DFT results

Crystal & System & Functional & Bader partial charge on the zirconium atom [e] & Summed ligand Bader charge [e] & Outward displacement of the Zr atom [Å] & Shortest Zr–surface bond length [Å] & CN of Zr to the surface (remaining bonds, excluding ligands) \\
\hline
β-ZrF4(100) with one added ZrF4 unit & added Zr atom (originally bonded to 6 F) carrying 4 HCOO (the surface has 4 F fewer), 1.54 nm² cell & r2SCAN+rVV10 & 2.83 & -2.63 & 0.45 & 2.09 & 2 \\